Crystal	Space group	Functional	Result
rhombohedral CsHfTe2	R3m	HISS	volume 33.8 Å³ per atom
Au2Rh2Ge2Se7S	Cm	PBEsol	energy of formation -0.31 eV per atom
orthorhombic Ga2AlN2As	Imm2	LDA	density of states within about 0.4 eV of the Fermi level 0.104 states/eV per atom
hexagonal Zr3Ti3SiAs2	P-62m	HSE06	calculated band gap 0.00 eV